formula	space group	case	theory	remark	result
MgZn3Se4	P-43m	Sc on Mg's site, an ordered alloy	DFT-r2SCAN	-	Bader charge of the Sc atom (defect charge +1) 1.80 e
zirconium silicate	I41/amd, No. 141	substitutional scandium on the silicon site (ScSi)	DFT-r2SCAN	this charge state isn't settled	Bader charge of the Sc atom (defect charge +3) 2.02 e; Bader charge of the Sc atom (defect charge +2) 2.04 e; Bader charge of the Sc atom (defect charge -1) 2.00 e